Formula, Symmetry, Case, Functional, Result
alpha-quartz SiO2, P3221, "C replacing O neighboring C replacing Si, C1-symmetric defect with net charge +1", r2SCAN, mean distance from C to 2 O neighbours (for the defect's C with the shorter distance to its nearest O) 1.281 Å; bond length C-O (the 3rd shortest at the defect) 1.346 Å; net spin moment 1 μB
monoclinic HfO2, -, "C replacing O neighboring Ti replacing Hf, charge state +2, 3-fold coordinated O site, C1 symmetry", r2SCAN, mean distance from C to 2 O neighbours (for the defect's C) 1.484 Å; net spin moment 0 μB
HfZrO4, Pc, "C on O's site next to Si on Hf's site, polar orthorhombic phase, Hf and Zr in alternate (001) planes, charge +4, at a 4-fold site of O, C1 symmetry", RPBE at r2SCAN's lattice, mean distance from C to 2 O neighbours (for the defect's C) 1.286 Å; mean distance from Si to 2 O neighbours (for the defect's Si) 1.677 Å
baddeleyite (ZrO2), -, "C replacing O neighboring Si replacing Zr, charge state +2, 3-fold coordinated O site, C1 symmetry", r2SCAN, mean distance from C to 2 O neighbours (for the defect's C) 1.442 Å; mean distance from Si to 2 O neighbours (for the defect's Si) 1.746 Å; net spin moment 0 μB
rutile SnO2, P42/mnm, "C replacing O, C1-symmetric defect with net charge +2", PBEsol at r2SCAN's lattice, mean distance from C to 2 O neighbours (for the defect's C) 1.292 Å
alpha-Al2O3, R-3c, "C replacing Al neighboring C replacing Al, defect charge +2, local symmetry Ci", PBEsol at r2SCAN's lattice, mean distance from C to 2 O neighbours (for the other of the defect's two C) 1.293 Å; mean distance from C to 2 O neighbours (for one of the defect's two C) 1.293 Å